Calculated properties

| Compound | System | Functional | Remark | Result |
|---|---|---|---|---|
| amorphous Al₂O₃ surface with F at an areal density of 7.2 atoms/nm² | surface Al atom (bonded to F and 4 O, and to F of the adsorbate; 1.9 Å below the adsorbate-free surface's top heavy atom) beside intact adsorbed hexafluorobutadiene, adsorbate coverage of 0.90 per nm² | r²SCAN ΔSCF on r²SCAN+rVV10 geometries | its lab check passed, but had no case like this; one small patch, and a learned potential made the glass; the surface is metastable, as it has a lower form | ΔBE(Al 2p3/2) vs. the substrate peak 0.88 eV; Al 2p3/2 BE shift from the substrate line (initial-state part only) 0.71 eV; final-state contribution to the Al 2p3/2 core-level shift relative to the substrate peak 0.17 eV |
| AlN(0001) with 0.75 F per top-layer Al atom | surface Al atom (bonded to 3 N; 2.0 Å below the adsorbate-free surface's top heavy atom) beside reacted ZnEt2 (split into C2H5Zn (on F) and C2H5 (on Al)), adsorbate coverage of 1.00 per nm² | r²SCAN ΔSCF on r²SCAN+rVV10 geometries | its lab check passed, but had no case like this; the slab has an unscreened polarization field; the slab's own field lowers the top's lines by roughly 0.55 eV against the substrate's; other products may be lower; less sure, as electrons probably drifted into a level that the hole pulls down | ΔBE(Al 2p3/2) vs. the substrate peak 0.69 eV |